At the r2SCAN shifted to the HSE06 gap level, SrLa₄ON₄ in No. 87 shows a refractive index at 589 nm (E ⊥ c) of 2.74 and a refractive index nc at 589 nm of 2.89.